Computed values

We ran transition-state theory on r²SCAN+rVV10 on the reaction P-O + CH3OH → P-OCH3 + H-O of one molecule with one P-O bond in borophosphosilicate glass with three B and two P to 14 Si (modelled as Si28B6P4O75) (at one 1.58 Å bond picked for a low transition state, with the attacked P bonded to 4 O, and the leaving O to 1 P and 1 Si at an angle of 137° to the bond) (remark: not checked against measurements; the glass is a bond-switching model; other bonds change too; the highest of 2 saddles; the H passes by way of another atom; rough, as the saddle's unstable mode wasn't resolved; a higher saddle may lie on the way; no tunnelling or back reaction) and found that its decadic logarithm of the kinetic prefactor in s⁻¹ with the zero-point vibrational term at 25 °C is 12.4, its decadic logarithm of the kinetic prefactor in s⁻¹ with the zero-point vibrational term at 400 °C is 12.1 and its decadic logarithm of the kinetic prefactor in s⁻¹ with the zero-point vibrational term at 900 °C is 12.1.
We ran transition-state theory on r²SCAN+rVV10 on the reaction Si-C + HBr → Si-Br + H-C of one molecule with one Si-C bond in amorphous SiOCN with 11% H (modelled as Si40O40N18C10H14) (at one 1.98 Å bond picked for a low transition state and for a low product, with the attacked Si bonded to 2 O, 1 N and 1 C, and the leaving C to 2 H and 2 Si at angles of 97°, 109° and 140° to the bond) (remark: not checked against measurements; the glass is a bond-switching model; no tunnelling or back reaction) and found that its decadic logarithm of the kinetic prefactor in s⁻¹ with the zero-point vibrational term at 25 °C is 13.1, its log10 of the rate constant in s⁻¹ from the pre-reaction complex at 400 °C is 4.6, its log₁₀ of the pseudo-first-order rate constant per bond in s⁻¹, in equilibrium with gas at 1 bar and 400 °C is 2.0, its decadic logarithm of the kinetic prefactor in s⁻¹ with the zero-point vibrational term at 400 °C is 12.7, its log10 of the rate constant in s⁻¹ from the pre-reaction complex at 900 °C is 7.9 and its log₁₀ of the pseudo-first-order rate constant per bond in s⁻¹, in equilibrium with gas at 1 bar and 900 °C is 3.7.
When the reaction Ta-N + H2 → Ta-H + H-N of one molecule with one Ta-N bond in amorphous Ta3N5 (at one 2.15 Å bond picked as typical, with the attacked Ta bonded to 6 N, and the leaving N to 4 Ta at angles of 77°, 103° and 163° to the bond) is calculated with transition-state theory on r²SCAN+rVV10 (remark: not checked against measurements; a learned potential made the glass; other bonds change too; the attacked bond doesn't fully break; no tunnelling or back reaction), the decadic logarithm of the kinetic prefactor in s⁻¹ with the zero-point vibrational term at 25 °C is 13.6, the decadic logarithm of the kinetic prefactor in s⁻¹ with the zero-point vibrational term at 400 °C is 13.2 and the decadic logarithm of the kinetic prefactor in s⁻¹ with the zero-point vibrational term at 900 °C is 13.0.
We ran transition-state theory on r²SCAN+rVV10 on the reaction Si-C + H2S → Si-SH + H-C of one molecule with one Si-C bond in hydrogenated amorphous silicon-carbon alloy (a-SiC:H) with 42 at.% H (model composition Si40C44H60) (attack at Si with 1 H and 3 C nearest neighbors, breaking a typical 1.86 Å bond to C, which has 4 Si neighbors and bond angles of 95°, 104° and 109° with that bond) (remark: not checked against measurements; the glass is a bond-switching model; no tunnelling or back reaction) and found that its decadic logarithm of the kinetic prefactor in s⁻¹ with the zero-point vibrational term at 900 °C is 13.4.
We ran transition-state theory on r²SCAN+rVV10 on the reaction Si-N + HCl → Si-Cl + H-N of one molecule with one Si-N bond in Si-rich a-SiN:H with 13 at.% H (Si52N56H16 model) (one 1.76 Å Si–N linkage selected for low TS energy, attack at the Si center bearing 3 N and 1 Si, leaving N bridging 3 Si at 106° and 117° to the linkage) (remark: not checked against measurements; the glass is a bond-switching model; the highest of 2 saddles; the attacked bond doesn't fully break; no tunnelling or back reaction) and found that its decadic logarithm of the kinetic prefactor in s⁻¹ with the zero-point vibrational term at 25 °C is 13.2, its log10 of the rate constant in s⁻¹ from the pre-reaction complex at 400 °C is 10.7, its log₁₀ of the pseudo-first-order rate constant per bond in s⁻¹, in equilibrium with gas at 1 bar and 400 °C is 6.7, its decadic logarithm of the kinetic prefactor in s⁻¹ with the zero-point vibrational term at 400 °C is 12.6, its log10 of the rate constant in s⁻¹ from the pre-reaction complex at 900 °C is 11.4 and its log₁₀ of the pseudo-first-order rate constant per bond in s⁻¹, in equilibrium with gas at 1 bar and 900 °C is 6.3.
We ran transition-state theory on r²SCAN+rVV10 on the reaction Ge-Ge + HF → Ge-F + H-Ge of one molecule with one Ge-Ge bond in a-GeSe (single 2.62 Å Ge–Ge bond, a low-TS choice, attacked Ge linked to 2 Se and 2 Ge, leaving Ge linked to 1 Se and 2 Ge at angles of 81° and 101° to the bond) (remark: not checked against measurements; a learned potential made the glass; other bonds change too; no tunnelling or back reaction) and found that its decadic logarithm of the kinetic prefactor in s⁻¹ with the zero-point vibrational term at 900 °C is 13.5.
When the reaction Si-Si + H2 → Si-H + H-Si of one molecule with one Si-Si bond in SiOₓ glass (x = 1.75, simulated as Si40O70) (at one 2.37 Å Si–Si bond chosen for both a low-energy transition state and a low-energy product, with the attacked Si bonded to 3 O and 1 Si and the leaving Si bonded to 3 O and 1 Si at 107°, 110° and 112° to the bond) is calculated with transition-state theory on r²SCAN+rVV10 (remark: not checked against measurements; the glass is a bond-switching model; other bonds change too; no tunnelling or back reaction), the decadic logarithm of the kinetic prefactor in s⁻¹ with the zero-point vibrational term at 900 °C is 9.7.
We ran transition-state theory on r²SCAN+rVV10 on the reaction Zn-O + H2 → Zn-H + H-O of one molecule with one Zn-O bond in amorphous Zn2SiO4 (at one 3.36 Å bond picked for a low transition state, with the attacked Zn bonded to 3 O, and the leaving O to 1 Si and 2 Zn at angles of 65°, 113° and 139° to the bond) (remark: not checked against measurements; a learned potential made the glass; other bonds change too; reducing the cations instead may be far more favourable; the attacked bond doesn't fully break; a higher saddle may lie on the way; no tunnelling or back reaction) and found that its decadic logarithm of the kinetic prefactor in s⁻¹ with the zero-point vibrational term at 25 °C is 12.4, its decadic logarithm of the kinetic prefactor in s⁻¹ with the zero-point vibrational term at 400 °C is 12.0 and its decadic logarithm of the kinetic prefactor in s⁻¹ with the zero-point vibrational term at 900 °C is 11.8.
When the reaction Al-O + H2O → Al-OH + H-O of one molecule with one Al-O bond in a-LaAlO3 (one representative bond, r = 1.73 Å, attacked atom Al (neighbors O ×4), leaving atom O (neighbors Al ×2, La ×2, angles to the bond 84°/118°/131°)) is calculated with transition-state theory on r²SCAN+rVV10 (remark: not checked against measurements; a learned potential made the glass; other bonds change too; includes the molecule's move from another atom, where it may react more easily; the attacked bond doesn't fully break; no tunnelling or back reaction), the decadic logarithm of the kinetic prefactor in s⁻¹ with the zero-point vibrational term at 25 °C is 13.0, the decadic logarithm of the kinetic prefactor in s⁻¹ with the zero-point vibrational term at 400 °C is 13.1 and the decadic logarithm of the kinetic prefactor in s⁻¹ with the zero-point vibrational term at 900 °C is 13.3.
We ran transition-state theory on r²SCAN+rVV10 on the reaction Sn-O + H2O → Sn-OH + H-O of one molecule with one Sn-O bond in amorphous SnO2 (at one 2.04 Å bond picked as typical, with the attacked Sn bonded to 7 O, and the leaving O to 3 Sn at angles of 109° and 133° to the bond) (remark: not checked against measurements; a learned potential made the glass; other bonds change too; includes the molecule's move from another atom, where it may react more easily; rough, as the saddle's unstable mode wasn't resolved; no tunnelling or back reaction) and found that its decadic logarithm of the kinetic prefactor in s⁻¹ with the zero-point vibrational term at 25 °C is 13.4, its decadic logarithm of the kinetic prefactor in s⁻¹ with the zero-point vibrational term at 400 °C is 13.1 and its decadic logarithm of the kinetic prefactor in s⁻¹ with the zero-point vibrational term at 900 °C is 13.0.